Computed values

- KNb0.25Sb0.75O3/K0.5Ag0.5NbO3 interface grown on KNb0.25Sb0.75O3(001): a dielectric-dependent hybrid + spin-orbit coupling (remark: this method failed a lab check: barrier for electrons) E_c(second layer) - E_c(first layer) 0.210 eV
- β-Al0.25In0.25Ga1.5O3/β-Al0.5In0.25Ga1.25O3 interface grown on β-Al0.25In0.25Ga1.5O3(−201): a dielectric-dependent hybrid + spin-orbit coupling E_c(second layer) - E_c(first layer) 0.172 eV, calculated bandgap of the first layer 4.949 eV, calculated bandgap of the second layer 5.067 eV
- InAs/In0.25Ga0.75As interface grown on In0.5Al0.5As(001): HSE06 + spin-orbit coupling E_c(second layer) - E_c(first layer) 0.244 eV, E_v(first layer) - E_v(second layer) 0.071 eV, calculated bandgap of the first layer 0.318 eV, calculated bandgap of the second layer 0.632 eV
- NaNb0.75Sb0.25O3/K0.5Ag0.5NbO3 interface grown on K0.5Ag0.5NbO3(001): a dielectric-dependent hybrid + spin-orbit coupling (remark: this method failed a lab check: barrier for electrons) E_c(second layer) - E_c(first layer) -0.278 eV
- β-Al1.25In0.25Ga0.5O3/β-Ga2O3 on β-Al0.75In0.25GaO3(001): a dielectric-dependent hybrid + spin-orbit coupling E_c(second layer) - E_c(first layer) -0.650 eV, calculated bandgap of the first layer 5.922 eV, calculated bandgap of the second layer 5.039 eV
- β-Al0.75Ga1.25O3/β-Al0.5In0.5GaO3 interface grown on β-Ga2O3(001): a dielectric-dependent hybrid + spin-orbit coupling E_c(second layer) - E_c(first layer) -0.661 eV, calculated bandgap of the first layer 5.714 eV, calculated bandgap of the second layer 4.815 eV
- In0.1875Al0.625Ga0.1875As/InP on InP(001): HSE06 + spin-orbit coupling E_c(second layer) - E_c(first layer) -0.415 eV, E_v(first layer) - E_v(second layer) 0.213 eV, calculated bandgap of the first layer 1.586 eV, calculated bandgap of the second layer 1.384 eV
- In0.5Al0.5As/InAs0.375P0.625 interface grown on InP(001): HSE06 + spin-orbit coupling E_c(second layer) - E_c(first layer) -0.403 eV, E_v(first layer) - E_v(second layer) -0.071 eV, calculated bandgap of the first layer 1.429 eV, calculated bandgap of the second layer 0.956 eV
- AlSb/Al0.875Ga0.125Sb interface grown on AlSb(001): HSE06 + spin-orbit coupling E_c(second layer) - E_c(first layer) -0.013 eV, E_v(first layer) - E_v(second layer) -0.066 eV, calculated bandgap of the first layer 1.543 eV, calculated bandgap of the second layer 1.465 eV
- Al0.625Ga0.375Sb/Al0.75Ga0.25Sb interface grown on Al0.75Ga0.25Sb(001): HSE06 + spin-orbit coupling E_c(second layer) - E_c(first layer) 0.051 eV, E_v(first layer) - E_v(second layer) 0.063 eV, calculated bandgap of the first layer 1.303 eV, calculated bandgap of the second layer 1.418 eV
- AlAs0.875Sb0.125/In0.1875Ga0.8125As0.625Sb0.375 on InP(001): HSE06 + spin-orbit coupling E_c(second layer) - E_c(first layer) -0.352 eV, E_v(first layer) - E_v(second layer) -0.633 eV, calculated bandgap of the first layer 1.537 eV, calculated bandgap of the second layer 0.552 eV
- InAs0.9375Sb0.0625/In0.25Ga0.75Sb interface grown on In0.25Ga0.75Sb(110): HSE06 + spin-orbit coupling (remark: a layer has next to no gap) E_c(second layer) - E_c(first layer) 0.799 eV, E_v(first layer) - E_v(second layer) -0.486 eV, calculated bandgap of the first layer 0.005 eV, calculated bandgap of the second layer 0.319 eV
- AlAs0.25P0.75/AlAs0.5625P0.4375 on GaP(001): HSE06 + spin-orbit coupling E_c(second layer) - E_c(first layer) 0.052 eV, E_v(first layer) - E_v(second layer) -0.222 eV, calculated bandgap of the first layer 1.975 eV, calculated bandgap of the second layer 1.806 eV
- InAs0.6875P0.25Sb0.0625/GaSb interface grown on GaSb(001): HSE06 + spin-orbit coupling E_c(second layer) - E_c(first layer) 0.774 eV, E_v(first layer) - E_v(second layer) -0.549 eV, calculated bandgap of the first layer 0.364 eV, calculated bandgap of the second layer 0.589 eV
- In0.1875Al0.125Ga0.6875Sb/Al0.375Ga0.625Sb interface grown on GaSb(001): HSE06 + spin-orbit coupling E_c(second layer) - E_c(first layer) 0.273 eV, E_v(first layer) - E_v(second layer) 0.175 eV, calculated bandgap of the first layer 0.611 eV, calculated bandgap of the second layer 1.058 eV
- K0.5Ag0.5TaO3/K0.5Na0.5TaO3 interface grown on KTaO3(001): a dielectric-dependent hybrid + spin-orbit coupling (remark: this method failed a lab check: barrier for electrons) E_c(second layer) - E_c(first layer) 0.028 eV
- In0.0625Al0.0625Ga0.875As0.625P0.3125Sb0.0625/Ge0.9375Sn0.0625 on Ge(110): HSE06 + spin-orbit coupling (remark: this method failed a lab check: barrier for electrons) E_c(second layer) - E_c(first layer) -0.201 eV
- In0.25Al0.4375Ga0.3125Sb/In0.3125Al0.6875Sb on GaSb(001): HSE06 + spin-orbit coupling E_c(second layer) - E_c(first layer) 0.084 eV, E_v(first layer) - E_v(second layer) 0.090 eV, calculated bandgap of the first layer 1.046 eV, calculated bandgap of the second layer 1.220 eV
- BaTiO3/NaTaO3 on NaTaO3(001): a dielectric-dependent hybrid + spin-orbit coupling (remark: this method failed a lab check: barrier for electrons) E_c(second layer) - E_c(first layer) 0.552 eV
- AlP/Si0.03125Ge0.96875 interface grown on ZnS0.5Se0.5(110): HSE06 + spin-orbit coupling (remark: this method failed a lab check: barrier for electrons) E_c(second layer) - E_c(first layer) 0.252 eV
- LaGaO3/LaScO3 on BaTiO3(001): a dielectric-dependent hybrid + spin-orbit coupling (remark: this method failed a lab check: barrier for electrons) E_c(second layer) - E_c(first layer) 0.747 eV
- AgTa0.5Nb0.5O3/PbGeO3 interface grown on PbGeO3(001): a dielectric-dependent hybrid + spin-orbit coupling (remark: this method failed a lab check: barrier for electrons) E_c(second layer) - E_c(first layer) -1.691 eV
- In0.125Al0.875As0.125P0.875/In0.5Al0.5P on GaAs(001): HSE06 + spin-orbit coupling E_c(second layer) - E_c(first layer) 0.292 eV, E_v(first layer) - E_v(second layer) -0.026 eV, calculated bandgap of the first layer 1.933 eV, calculated bandgap of the second layer 2.199 eV
- AlAs0.4375Sb0.5625/MgSe0.875Te0.125 interface grown on InP(110): HSE06 + spin-orbit coupling (remark: this method failed a lab check: barrier for electrons) E_c(second layer) - E_c(first layer) -0.060 eV
- In0.1875Ga0.8125As/In0.375Ga0.625As interface grown on InP(001): HSE06 + spin-orbit coupling E_c(second layer) - E_c(first layer) -0.081 eV, E_v(first layer) - E_v(second layer) 0.057 eV, calculated bandgap of the first layer 0.626 eV, calculated bandgap of the second layer 0.602 eV
- Ba0.5Sr0.5Hf0.5Sn0.5O3/Ba0.5Pb0.5Zr0.75Ge0.25O3 interface grown on Ba0.5Sr0.5Hf0.5Sn0.5O3(001): a dielectric-dependent hybrid + spin-orbit coupling (remark: this method failed a lab check: barrier for electrons) E_c(second layer) - E_c(first layer) -1.232 eV
- In0.375Al0.25Ga0.375N/In0.3125Al0.6875N interface grown on In0.25Ga0.75N(0001): HSE06 + spin-orbit coupling E_c(second layer) - E_c(first layer) 0.479 eV, calculated bandgap of the first layer 2.325 eV, calculated bandgap of the second layer 2.962 eV
- Al0.625Ga0.375N/Al0.4375Ga0.5625N interface grown on GaN(0001): HSE06 + spin-orbit coupling E_c(second layer) - E_c(first layer) -0.253 eV, calculated bandgap of the first layer 4.310 eV, calculated bandgap of the second layer 4.003 eV
- Ca0.5Pb0.5HfO3/LaInO3 interface grown on LaInO3(001): a dielectric-dependent hybrid + spin-orbit coupling (remark: this method failed a lab check: barrier for electrons) E_c(second layer) - E_c(first layer) -0.417 eV
- Si0.78125Ge0.21875/Si interface grown on Si(001): HSE06 + spin-orbit coupling E_c(second layer) - E_c(first layer) -0.064 eV, E_v(first layer) - E_v(second layer) 0.231 eV, calculated bandgap of the first layer 0.956 eV, calculated bandgap of the second layer 1.123 eV
- β-Al1.5Ga0.5O3/β-Al0.75Ga1.25O3 interface grown on β-Al0.5Ga1.5O3(−201): a dielectric-dependent hybrid + spin-orbit coupling E_c(second layer) - E_c(first layer) -0.643 eV, calculated bandgap of the first layer 6.791 eV, calculated bandgap of the second layer 5.886 eV
- Al0.3125Ga0.6875N/Al0.625Ga0.375N interface grown on Al0.625Ga0.375N(10−10): HSE06 + spin-orbit coupling E_c(second layer) - E_c(first layer) 0.356 eV, calculated bandgap of the first layer 4.012 eV, calculated bandgap of the second layer 4.620 eV